With SevenNet-0 (machine-learned potential), we obtain for Ge7C (Pm, #6) (remark: doubtful: it relaxed to a cell whose proportions differ from the given one's by over 8%) a Debye temperature ΘD from the average sound velocity of 234.4 K. With HSE06, we obtain for Ca10N4SeS3 (P1, #1) a Debye temperature ΘD from the average sound velocity of 418.0 K. With PBEsol, we obtain for BaMgLa2O5 (Immm, #71) a Debye temperature ΘD from the average sound velocity of 398.3 K. Calculations on VNi (I4_1/amd, #141) with SevenNet-0 (machine-learned potential) yield a Debye temperature ΘD from the average sound velocity of 308.3 K. Calculations on wurtzite BeTe with r²SCAN yield a Debye temperature ΘD from the average sound velocity of 337.9 K. Calculations on WC-type MoC with HSE06 yield a Debye temperature ΘD from the average sound velocity of 850.9 K. In experiments on MoC (phase not stated), the Debye temperature is 620 K. Calculations on Pd3Ag2Sn (Cmmm, #65) with PBEsol yield a Debye temperature ΘD from the average sound velocity of 281.7 K. With PBEsol, we obtain for KRhS2 (R3m, #160) a Debye temperature ΘD from the average sound velocity of 355.4 K.